First-principles data

formula; symmetry; system; theory; remark; result
LuAu4; I4/m; structure optimized with r2SCAN; r²SCAN+SOC + Boltzmann transport with a constant mean free path; the same calculation in r2SCAN missed its lab check; "ordinary weak-field Hall coefficient at 295 K (negative if electron-like) (field along a) 3.80 ×10⁻¹⁰ m³/C; ordinary weak-field Hall coefficient at 295 K (negative if electron-like) (field along c) -0.272 ×10⁻¹⁰ m³/C; ordinary weak-field Hall coefficient at 295 K (negative if electron-like) (averaged over directions) 2.44 ×10⁻¹⁰ m³/C"
BaZn5; Cmcm; r2SCAN structure, axes c < b < a; HSE06 + Boltzmann transport with a constant relaxation time; the same calculation in r2SCAN missed its lab check on Hall coefficients for a constant mean free path; "ordinary weak-field Hall coefficient at 295 K (negative if electron-like) (field along a) 5.79 ×10⁻¹⁰ m³/C; ordinary weak-field Hall coefficient at 295 K (negative if electron-like) (field along b) 2.27 ×10⁻¹⁰ m³/C; ordinary weak-field Hall coefficient at 295 K (negative if electron-like) (field along c) -1.92 ×10⁻¹⁰ m³/C; ordinary weak-field Hall coefficient at 295 K (negative if electron-like) (averaged over directions) 2.05 ×10⁻¹⁰ m³/C"
TlS; R-3m; r2SCAN structure; r²SCAN + Boltzmann transport with a constant mean free path; "this method missed its lab check; without dispersion, so weakly bound layers or chains may lie too far apart; its Fermi surface is small, so slight doping could change this greatly; it has a gap, or nearly one, in some functional, so may be no metal; so anisotropic that a polycrystal's value can lie far from the mean"; "ordinary weak-field Hall coefficient at 295 K (negative if electron-like) (field along a) -119 ×10⁻¹⁰ m³/C; ordinary weak-field Hall coefficient at 295 K (negative if electron-like) (field along c) -418 ×10⁻¹⁰ m³/C; ordinary weak-field Hall coefficient at 295 K (negative if electron-like) (averaged over directions) -219 ×10⁻¹⁰ m³/C"
CuAl2-type Zr2Ni; -; structure optimized with r2SCAN; LAK + Boltzmann transport with a constant mean free path; "the same calculation in r2SCAN missed its lab check; the mean Hall coefficient's sign depends on the scattering that is assumed"; "ordinary weak-field Hall coefficient at 295 K (negative if electron-like) (field along a) 3.11 ×10⁻¹⁰ m³/C; ordinary weak-field Hall coefficient at 295 K (negative if electron-like) (field along c) -0.831 ×10⁻¹⁰ m³/C; ordinary weak-field Hall coefficient at 295 K (negative if electron-like) (averaged over directions) 1.80 ×10⁻¹⁰ m³/C"
Li2Ca2Ta3O10; I4/mmm; structure optimized with r2SCAN; r²SCAN + Boltzmann transport with a constant relaxation time; "this method missed its lab check on Hall coefficients for a constant mean free path; so anisotropic that a polycrystal's value can lie far from the mean; numerically unsure, as it hardly conducts in one direction"; "ordinary weak-field Hall coefficient at 295 K (negative if electron-like) (field along a) -1.82 ×10⁻¹⁰ m³/C; ordinary weak-field Hall coefficient at 295 K (negative if electron-like) (field along c) -14.0 ×10⁻¹⁰ m³/C; ordinary weak-field Hall coefficient at 295 K (negative if electron-like) (averaged over directions) -5.88 ×10⁻¹⁰ m³/C"
LuNiGa; Pnma; r2SCAN-relaxed structure, b < a < c; r²SCAN + Boltzmann transport with a constant mean free path; "this method missed its lab check; so anisotropic that a polycrystal's value can lie far from the mean"; "ordinary weak-field Hall coefficient at 295 K (negative if electron-like) (field along a) -1.94 ×10⁻¹⁰ m³/C; ordinary weak-field Hall coefficient at 295 K (negative if electron-like) (field along b) -3.00 ×10⁻¹⁰ m³/C; ordinary weak-field Hall coefficient at 295 K (negative if electron-like) (field along c) -0.932 ×10⁻¹⁰ m³/C; ordinary weak-field Hall coefficient at 295 K (negative if electron-like) (averaged over directions) -1.96 ×10⁻¹⁰ m³/C"
LuPd2Si2; I4/mmm; r2SCAN structure; LAK + Boltzmann transport with a constant mean free path; the same calculation in r2SCAN missed its lab check; "ordinary weak-field Hall coefficient at 295 K (negative if electron-like) (field along a) 1.39 ×10⁻¹⁰ m³/C; ordinary weak-field Hall coefficient at 295 K (negative if electron-like) (field along c) -1.00 ×10⁻¹⁰ m³/C; ordinary weak-field Hall coefficient at 295 K (negative if electron-like) (averaged over directions) 0.593 ×10⁻¹⁰ m³/C"
LuOsB2; Pnma; r2SCAN-relaxed structure, b < a < c; PBEsol + Boltzmann transport with a constant mean free path; "the same calculation in r2SCAN missed its lab check; a component's sign depends on the scattering that is assumed"; "ordinary weak-field Hall coefficient at 295 K (negative if electron-like) (field along a) -8.65 ×10⁻¹⁰ m³/C; ordinary weak-field Hall coefficient at 295 K (negative if electron-like) (field along b) 3.01 ×10⁻¹⁰ m³/C; ordinary weak-field Hall coefficient at 295 K (negative if electron-like) (field along c) -0.484 ×10⁻¹⁰ m³/C; ordinary weak-field Hall coefficient at 295 K (negative if electron-like) (averaged over directions) -2.04 ×10⁻¹⁰ m³/C"
HfCuGe2; P4/nmm; structure optimized with r2SCAN; r²SCAN+SOC + Boltzmann transport with a constant mean free path; the same calculation in r2SCAN missed its lab check; "ordinary weak-field Hall coefficient at 295 K (negative if electron-like) (field along a) 5.43 ×10⁻¹⁰ m³/C; ordinary weak-field Hall coefficient at 295 K (negative if electron-like) (field along c) 1.68 ×10⁻¹⁰ m³/C; ordinary weak-field Hall coefficient at 295 K (negative if electron-like) (averaged over directions) 4.18 ×10⁻¹⁰ m³/C"
TiCr2; Fd-3m; r2SCAN structure; LAK + Boltzmann transport with a constant relaxation time; "the same calculation in r2SCAN missed its lab check on Hall coefficients for a constant mean free path; the mean Hall coefficient's sign depends on the scattering that is assumed"; ordinary weak-field Hall coefficient at 295 K (negative if electron-like) 0.556 ×10⁻¹⁰ m³/C
LaRh3; R-3m; structure optimized with r2SCAN; r²SCAN+SOC + Boltzmann transport with a constant mean free path; the same calculation in r2SCAN missed its lab check; "ordinary weak-field Hall coefficient at 295 K (negative if electron-like) (field along a) 0.258 ×10⁻¹⁰ m³/C; ordinary weak-field Hall coefficient at 295 K (negative if electron-like) (field along c) 0.764 ×10⁻¹⁰ m³/C; ordinary weak-field Hall coefficient at 295 K (negative if electron-like) (averaged over directions) 0.427 ×10⁻¹⁰ m³/C"
rock-salt hafnium(IV) carbide; Fm-3m; structure optimized with r2SCAN; LAK + Boltzmann transport with a constant relaxation time; "the same calculation in r2SCAN missed its lab check on Hall coefficients for a constant mean free path; the mean Hall coefficient's sign depends on the scattering that is assumed"; ordinary weak-field Hall coefficient at 295 K (negative if electron-like) -2.55 ×10⁻¹⁰ m³/C
beta-lithium aluminide; -; structure optimized with r2SCAN; HSE06 + Boltzmann transport with a constant relaxation time; "the same calculation in r2SCAN missed its lab check on Hall coefficients for a constant mean free path; the mean Hall coefficient's sign depends on the scattering that is assumed"; ordinary weak-field Hall coefficient at 295 K (negative if electron-like) 50.8 ×10⁻¹⁰ m³/C
hcp elemental thallium; -; structure optimized with r2SCAN; r²SCAN+SOC + Boltzmann transport with a constant relaxation time; the same calculation in r2SCAN missed its lab check on Hall coefficients for a constant mean free path; "ordinary weak-field Hall coefficient at 295 K (negative if electron-like) (field along a) -0.465 ×10⁻¹⁰ m³/C; ordinary weak-field Hall coefficient at 295 K (negative if electron-like) (field along c) 0.448 ×10⁻¹⁰ m³/C; ordinary weak-field Hall coefficient at 295 K (negative if electron-like) (averaged over directions) -0.161 ×10⁻¹⁰ m³/C"
La2Pd2Pb; P4/mbm; structure optimized with r2SCAN; r²SCAN+SOC + Boltzmann transport with a constant relaxation time; "the same calculation in r2SCAN missed its lab check on Hall coefficients for a constant mean free path; the mean Hall coefficient's sign depends on the scattering that is assumed"; "ordinary weak-field Hall coefficient at 295 K (negative if electron-like) (field along a) 1.73 ×10⁻¹⁰ m³/C; ordinary weak-field Hall coefficient at 295 K (negative if electron-like) (field along c) -1.10 ×10⁻¹⁰ m³/C; ordinary weak-field Hall coefficient at 295 K (negative if electron-like) (averaged over directions) 0.789 ×10⁻¹⁰ m³/C"
SrPt3Al2; P6/mmm; structure optimized with r2SCAN; LAK + Boltzmann transport with a constant mean free path; "the same calculation in r2SCAN missed its lab check; so anisotropic that a polycrystal's value can lie far from the mean"; "ordinary weak-field Hall coefficient at 295 K (negative if electron-like) (field along a) 4.42 ×10⁻¹⁰ m³/C; ordinary weak-field Hall coefficient at 295 K (negative if electron-like) (field along c) -9.21 ×10⁻¹⁰ m³/C; ordinary weak-field Hall coefficient at 295 K (negative if electron-like) (averaged over directions) -0.125 ×10⁻¹⁰ m³/C"